DFT results

At the r²SCAN molecular dynamics level, the recoil ejection of AlF from the surface of (111) surface of aluminum, initially bare, with 10.9 fluorine atoms added per square nanometer (8.323 eV center-of-mass recoil of AlF along the outward normal, with its Al atom 1.55 Å below the highest atom and 4 Al-F bonds to the substrate, cell area 0.83 nm², T = 0 K, one trajectory) shows an off-normal angle of the AlF2 trajectory as it gets clear of the surface of 40 degrees, a lateral KE of the ejected AlF2 as it comes clear of 0.23 eV, a rovibrational kinetic energy of AlF2 as it clears the surface of 0.39 eV, an E_kin of the slab at the instant the ejected AlF2 clears the surface of 0.66 eV and a greatest atomic displacement in the substrate at the instant the recoiling AlF2 escapes of 1.30 angstrom.
According to r²SCAN, a Pd dopant on a Zr site in monoclinic ZrO2 (total magnetic moment 1 μB for q = -1 and 0 μB for q = -2, metastable configuration at q = -2) (remark: a lower electronic state was found; the host also self-traps holes; such values missed their lab check) has a FWHM at 0 K of the luminescence from hole capture by a centre of charge -2 of 0.50 eV.
According to rev-vdW-DF2, P_O in free-standing monolayer BiOCl (remark: such values missed their lab check) has an E(+/-) - E_VBM of 1.79 eV, an E_CBM - E(+/-) of 0.96 eV and an ε(+1/-1) − E_vac of -5.87 eV.
At the r²SCAN+rVV10 level, the band of the skeletal bend at N bonded to two C and Ge (mixed with the skeletal bend at Ge bonded to three Ge and N; one mode per cell) at the reacting site after the step Hf(NEtMe)4 → Hf(NEtMe)3* + NEtMe* on clean p(2×2)-reconstructed Ge(100) surface with asymmetric dimers (cell area 1.3 nm²) (remark: the product may have lower forms) shows a harmonic frequency of 409 cm⁻¹ and an ω_harm (D in place of H) of 364 cm⁻¹.
According to HSE06, a phosphorus vacancy near the interface of HfO2 with the In-terminated (001) surface of InP (2.0 Å into the InP from interface 2, the lower cation-terminated (001) face of InP against HfO2, at a site bonded to 4 In) (remark: one site in one model; includes a wider rearrangement of the stack; this method missed its lab check) has an ε(0/-1) − E_VBM, a-HfO2 of 2.72 eV and a thermodynamic transition level (0/-1), energy below the conduction band minimum of amorphous HfO2 of 2.84 eV.
According to r²SCAN+rVV10, the reaction Ta-O + HCl → Ta-Cl + H-O of one molecule with one Ta-O bond in amorphous Ta2O5 (at one 1.89 Å bond picked for a low transition state, with the attacked Ta bonded to 5 O, and the leaving O to 2 Ta at an angle of 160° to the bond, in the product) (remark: a learned potential made the glass; the attacked bond doesn't fully break) has a QTAIM charge of the attacked Ta center of 2.92 e, a leaving O Bader charge of -1.26 e, a QTAIM charge of the molecule's Cl atom of -0.63 e and a QTAIM charge of the transferred H atom of 0.65 e.
At the PBEsol level, the band of the Si-B stretch of BH2 bonded to Ge and Si (one mode per cell) at the reacting site after the step BH3(g) → BH2* + H* (at the two atoms of one dimer (bare Si and bare Ge)) on (001) face of silicon (2×1 structure, rest of the surface covered with H) (cell area 2.4 nm²) (remark: other bonds also changed, which the equation doesn't show; the product may have lower forms) shows a harmonic frequency of 492 cm⁻¹.
According to RPBE, diffusion of O along the fcc Ag Σ5 (310)[001] symmetric tilt GB (remark: the same calculation in r2SCAN missed its lab check) has a total activation energy for diffusion along [001] of 0.25 eV, a total activation energy for diffusion along [1-30] of 0.53 eV, an activation energy in the easiest direction minus the bulk value of -0.11 eV and an activation enthalpy of s·δ·Dgb relative to volume diffusion, lowest-energy direction of -0.72 eV.
According to r²SCAN+rVV10//rev-vdW-DF2, CH3CH(CH2)N* → CH3CH(CH)N* + H* on Co/Si-terminated CoSi2(110) (remark: not checked against measurements) has a reaction energy with each species adsorbed separately of 0.04 eV.
At the r²SCAN level, a vanadium dopant on an Al site in tetragonal NbAl3 (I4/mmm, no. 139) (most stable of the symmetry-inequivalent sites, chemical-potential limits from the pure elements or the onset of spontaneous vacancies, other compounds neglected) (remark: not checked against measurements) shows a solution energy of V under Nb-rich conditions, relative to bulk V of 0.58 eV and a solution energy of V under Al-rich conditions, relative to bulk V of 1.22 eV.
According to HISS, a Cr dopant on an In site in zinc-blende InP (spin state with total moment 3 μB for defect charge 0 and 4 μB for defect charge -1) has a generalised configuration coordinate offset ΔQ between the 0 and -1 charge states of 2.45 amu^½ Å and a peak atomic displacement for the 0/-1 charge-state pair of 0.13 angstrom.
At the r²SCAN level, Al on Ga's site next to a vacancy of Ga in wurtzite GaN (P63mc) (net spin 3 μB at charge 0 and 2 μB at charge -1) (remark: the spin is unsure; such barriers missed their lab check, and real ones can be far lower) shows a ΔEb for e⁻ capture (Marcus), initial charge state 0 of 0.72 eV, a height of the crossing point above the initial-state minimum in the configuration coordinate diagram, hole capture at q = -1 of 0.27 eV and a Marcus barrier for hole capture in charge state -1 of 0.23 eV.
According to r²SCAN on r²SCAN+rVV10 geometries, a Sb atom (in C3H9ClSbSiTe; bonded to Cl and Te, and to O of the surface) of the adsorbed product of the step O-SbCl2* + Te(SiMe3)2 → O-SbCl(Te(SiMe3))* + SiMe3Cl (earlier: SbCl3 binds at O-H and loses Cl as HCl) on α-cristobalite SiO2(101) with 4.9 single silanols per nm² (coverage 0.61 per nm²) (remark: the product may have lower forms) has a ground-state Bader charge of Sb of 1.51 e.
According to r²SCAN+rVV10, single Sr atom on free-standing monolayer 1H-WS2 with a V_WS3 vacancy complex (one W and three neighbouring S, cut from the upper face) (binding site reached from above the sheet) has a Bader effective charge of Sr, positive for electron loss of 1.55 e, a Hirshfeld atomic spin moment, Sr of 0.00 μ_B, a net spin magnetization of 0.0 μ_B, a nearest-neighbor Sr–S distance of 3.04 angstrom and a nearest-neighbor Sr–W distance of 3.28 angstrom.
According to r²SCAN on r²SCAN+rVV10 geometries, a C atom (in C2H6NSi; bonded to 3 H and N; one of 2 alike) of reacted SiH3(NMe2) (split into C2H6NSi (on Mo) and 3 × H (on Mo)) on bare Mo(110) (coverage 0.89 per nm²) (remark: other products may be lower) has a ground-state Bader charge of C of 0.41 e.
At the transition-state theory with Eckart tunneling on ωB97M-V//ωB97X-D3(BJ) level, the gas-phase ligand exchange via proton transfer NbBr5 + CH3CH(CH3)OH → Nb(CH3CH(CH3)O)Br4 + HBr (remark: this method missed its lab check on rates; overstated, as the saddle lies below the reactants) shows a log10 of the reaction efficiency k/k_coll at 100 °C in the high-pressure limit of -4.9, a log10 of the reaction efficiency k/k_coll at 200 °C in the high-pressure limit of -5.2, a log10 of the reaction efficiency k/k_coll at 300 °C in the high-pressure limit of -5.4 and a log10 of the reaction efficiency k/k_coll at 400 °C in the high-pressure limit of -5.5.